* orthorhombic TaTiSi₂ in Immm: HSE12+SOC density of states N(E) averaged over approximately EF ± 0.2 eV 0.297 states/eV per atom, Fermi-surface average of vF 7.414 10⁵ m/s
* hexagonal Al₃PtMg₃Si₂ in P-62m: rVV10 density of states N(E) averaged over approximately EF ± 0.2 eV 0.235 states/eV per atom
* TiTe2 in P63mc, +4.5% biaxial strain in the (0001) plane, other dimensions held: LDA (VWN) density of states N(E) averaged over approximately EF ± 0.2 eV 0.600 states/eV per atom
* tetragonal Ta₂Se in P4/nmm, biaxially strained by +3% in the (001) plane, cell otherwise fixed: HSE06+D3(BJ) density of states N(E) averaged over approximately EF ± 0.2 eV 0.421 states/eV per atom, strain energy Es 41.81 meV atom⁻¹, ⟨σ∥⟩ (tension positive) 11.95 GPa
* tetragonal GaZnMg₄ in P4/mmm: PBEsol (remark: doubtful) density of states N(E) averaged over approximately EF ± 0.2 eV 0.335 states/eV per atom
* CaRhCu4 in F-43m, on the lattice of CaAgCu4: WC density of states N(E) averaged over approximately EF ± 0.2 eV 0.426 states/eV per atom
* cubic ZrC, +2% strain along the [111] axis, no transverse cell relaxation: r2SCAN density of states N(E) averaged over approximately EF ± 0.2 eV 0.134 states/eV per atom, strain energy Es 7.275 meV atom⁻¹, stress along the uniaxial loading direction (positive for tension) 8.817 GPa
* C54 TiSi2 in Fddd, -3.6% biaxial strain in the (001) plane: r2SCAN density of states N(E) averaged over approximately EF ± 0.2 eV 0.341 states/eV per atom, strain energy Es 44.02 meV atom⁻¹, ⟨σ∥⟩ (tension positive) -15.43 GPa